Compound & Space group & System & Functional & Remark & log₁₀ c$_{eq}$ (dissolved P atoms per host atom, T = 100 °C) & log₁₀ c$_{eq}$ (dissolved P atoms per host atom, T = 400 °C) & log₁₀ c$_{eq}$ (dissolved P atoms per host atom, T = 800 °C) \\
\hline
tantalum & Im$\bar{3}$m, #229 & $\mathrm{P_{i}}$, at 1 bar P2, assuming no compound formation & PBEsol on rescaled r²SCAN geometries & not checked against measurements; beyond the dilute limit, so only a formal value & 3.4 & -0.1 & -1.7 \\